Simulation summary

Within GGA-PBEsol, CoV$_{4}$Zn (P4/mmm) is found to have a lowest zone-centre optic mode frequency (negative when imaginary) of 80.07 cm^-1. VRuAs (F-43m) was studied in PBEsol+DMFT, where its calculated energy band gap equals 0.20 eV. Within r²SCAN, FeMoV$_{2}$ (Fm-3m) (in the V$_{2}$CrFe lattice) is found to have a calculated energy band gap of 0.00 eV. AlV$_{2}$ (Cmcm) (at a pressure of 9 GPa) was studied in r²SCAN, where its a-axis length equals 4.188 angstrom, its unit-cell parameter b equals 9.207 angstrom, its c equals 4.099 angstrom, its mass per unit volume equals 5.416 g/cm^3, its mean distance to the closest neighbouring atom equals 2.519 angstrom and its smallest first-neighbour distance of vanadium equals 2.500 angstrom.